Task: estimate the DFT (r2SCAN) result for triclinic TlPuGeO5 [P-1].
Answer: m*_DOS (electrons) 7.6 mₑ, electron effective density of states (Nc) at 300 K 5.3e+20 cm^-3, separation between the lowest conduction band and the next one of the same spin 0.05 eV, separation between the spin-up and spin-down conduction band minima 0.58 eV, mh* 9.9 mₑ and hole DOS effective mass 8.3 mₑ

Q: What does r²SCAN+rVV10 give for monoclinic Rb5TlCl6 [C2/m]?
A: The m*_DOS (electrons) is 1.1 mₑ, the electron effective density of states (Nc) at 300 K is 3.1e+19 cm^-3, the gap to the next-higher conduction band is 0.42 eV, the mh* is 7.9 mₑ, the hole DOS effective mass is 9.6 mₑ and the hole effective density of states (Nv) at 300 K is 7.5e+20 cm^-3.

Q: What does r²SCAN+rVV10 give for monoclinic Tl2NpI4Br2 [C2/m]?
A: The m*_DOS (electrons) is 11 mₑ, the electron effective density of states (Nc) at 300 K is 8.7e+20 cm^-3, the separation between the lowest conduction band and the next one of the same spin is 0.01 eV, the mh* is 3.6 mₑ, the hole DOS effective mass is 4.3 mₑ and the hole effective density of states (Nv) at 300 K is 2.2e+20 cm^-3.

Q: What does DFT (r2SCAN) give for monoclinic Ba2CaCuGa2F14 [C2/c]?
A: The m*_DOS (electrons) is 14 mₑ, the electron effective density of states (Nc) at 300 K is 1.3e+21 cm^-3, the separation between the lowest conduction band and the next one of the same spin is 0.00 eV, the separation between the spin-up and spin-down conduction band minima is 3.18 eV, the mh* is 50 mₑ and the hole DOS effective mass is 14 mₑ.

Task: estimate the r²SCAN+U+rVV10 result for monoclinic TlMnVBr6 [C2].
Answer: m*_DOS (electrons) 1.6 mₑ, electron effective density of states (Nc) at 300 K 5.3e+19 cm^-3, separation between the lowest conduction band and the next one of the same spin 1.20 eV, separation between the spin-up and spin-down conduction band minima 1.33 eV, mh* 1.2 mₑ and hole DOS effective mass 1.1 mₑ

Q: What does DFT (r2SCAN) give for rhombohedral La2SF4 [R-3m]?
A: The m*_DOS (electrons) is 3.4 mₑ, the electron effective density of states (Nc) at 300 K is 1.6e+20 cm^-3, the gap to the next-higher conduction band is 0.15 eV, the mh* is 1.9 mₑ, the hole DOS effective mass is 4.9 mₑ and the hole effective density of states (Nv) at 300 K is 2.7e+20 cm^-3.

Q: What does DFT (r2SCAN) give for triclinic La2AgPdO6 [P-1]?
A: The m*_DOS (electrons) is 4.1 mₑ, the electron effective density of states (Nc) at 300 K is 2e+20 cm^-3, the separation between the lowest conduction band and the next one of the same spin is 0.07 eV, the separation between the spin-up and spin-down conduction band minima is 1.20 eV, the mh* is 1.4 mₑ and the hole DOS effective mass is 1.4 mₑ.

Task: estimate the r²SCAN+rVV10 result for monoclinic Cs3La2ErTe6 [C2/m].
Answer: m*_DOS (electrons) 1.3 mₑ, electron effective density of states (Nc) at 300 K 3.8e+19 cm^-3, gap to the next-higher conduction band 0.23 eV, mh* 0.73 mₑ, hole DOS effective mass 1.3 mₑ and hole effective density of states (Nv) at 300 K 3.9e+19 cm^-3

Q: What does DFT (r2SCAN) give for Cs2Ge4O9 [P63/m]?
A: The m*_DOS (electrons) is 0.38 mₑ, the electron effective density of states (Nc) at 300 K is 5.9e+18 cm^-3, the gap to the next-higher conduction band is 1.84 eV, the mh* is 3.6 mₑ, the hole DOS effective mass is 7.9 mₑ and the hole effective density of states (Nv) at 300 K is 5.6e+20 cm^-3.

Task: estimate the r²SCAN+U result for FeInO3 [Pnma].
Answer: m*_DOS (electrons) 0.31 mₑ, electron effective density of states (Nc) at 300 K 4.3e+18 cm^-3, separation between the lowest conduction band and the next one of the same spin 0.39 eV, mh* 1.3 mₑ, hole DOS effective mass 2.3 mₑ and hole effective density of states (Nv) at 300 K 8.7e+19 cm^-3

Task: estimate the r²SCAN+rVV10 result for orthorhombic Fr2Se3 [Cmc21].
Answer: m*_DOS (electrons) 0.73 mₑ, electron effective density of states (Nc) at 300 K 1.6e+19 cm^-3, gap to the next-higher conduction band 1.15 eV, mh* 4.1 mₑ, hole DOS effective mass 5.5 mₑ and hole effective density of states (Nv) at 300 K 3.2e+20 cm^-3

Task: estimate the DFT (r2SCAN) result for CuGeF6 [P-1].
Answer: m*_DOS (electrons) 22 mₑ, electron effective density of states (Nc) at 300 K 2.6e+21 cm^-3, separation between the lowest conduction band and the next one of the same spin 2.90 eV, mh* 20 mₑ, hole DOS effective mass 15 mₑ and hole effective density of states (Nv) at 300 K 1.5e+21 cm^-3